DFT results

MgPt5As (magnesium platinum arsenide) in #123
functional: r²SCAN
electrical resistivity at 300 K: 15.3 uOhm cm

half-Heusler MgPtSb
functional: r²SCAN
electrical resistivity at 300 K: 11.7 uOhm cm

PaZn3 in P63/mmc
functional: r²SCAN
electrical resistivity at 300 K: 54.8 uOhm cm

Th2As3S in #99
functional: GGA-PBEsol
electrical resistivity at 300 K: 37.9 uOhm cm

HoNiP2 (holmium nickel phosphide) in #119
functional: r²SCAN
electrical resistivity at 300 K: 20.7 uOhm cm

Li2YCu2Si2 (lithium yttrium copper silicide) in #166
functional: r²SCAN
electrical resistivity at 300 K: 13.4 uOhm cm

KRh2Sb2 in I4/mmm
functional: r²SCAN
electrical resistivity at 300 K: 32.1 uOhm cm

Ni2AlSi (nickel aluminum silicide) in #123
functional: GGA-PBEsol
electrical resistivity at 300 K: 8.1 uOhm cm

ScZrN2 (scandium zirconium nitride) in #166
functional: r²SCAN
electrical resistivity at 300 K: 13.5 uOhm cm

AcOsN2 (actinium osmium nitride) in #123
functional: GGA-PBEsol
electrical resistivity at 300 K: 9.2 uOhm cm

CuS2 in Pa-3
functional: GGA-PBEsol
electrical resistivity at 300 K: 31.7 uOhm cm

YThP2 (yttrium thorium phosphide) in #166
functional: r²SCAN
electrical resistivity at 300 K: 15.0 uOhm cm

Ca2Zn2I (calcium zinc iodide) in #194
functional: r²SCAN
electrical resistivity at 300 K: 33.0 uOhm cm

LiRhPtAl intermetallic in #216
functional: GGA-PBEsol
electrical resistivity at 300 K: 2.9 uOhm cm

Ca3Re2N6 in I4/mmm
functional: r²SCAN
electrical resistivity at 300 K: 81.4 uOhm cm

ZrNbGaC (zirconium niobium gallium carbide) in #187
functional: GGA-PBEsol
electrical resistivity at 300 K: 44.7 uOhm cm

YbZn2 intermetallic in #74
functional: GGA-PBEsol
electrical resistivity at 300 K: 22.2 uOhm cm

Zr2SiAs3 in #115
functional: r²SCAN
electrical resistivity at 300 K: 31.5 uOhm cm

Ba2IrH4 (barium iridium hydride) in #139
functional: r²SCAN
electrical resistivity at 300 K: 18.4 uOhm cm

La2TlH2 in I4/mmm
functional: r²SCAN
electrical resistivity at 300 K: 54.1 uOhm cm

LiPd4InGe in P4/mmm
functional: r²SCAN
electrical resistivity at 300 K: 7.2 uOhm cm

LuGe in Cmcm
functional: GGA-PBEsol
electrical resistivity at 300 K: 21.7 uOhm cm

Pd2Zn intermetallic in #139
functional: GGA-PBEsol
electrical resistivity at 300 K: 2.7 uOhm cm

B2 AgZn
functional: GGA-PBEsol
electrical resistivity at 300 K: 5.3 uOhm cm
experimental value: AgZn (phase not stated): resistivity = 6.2 μΩ cm (298 K)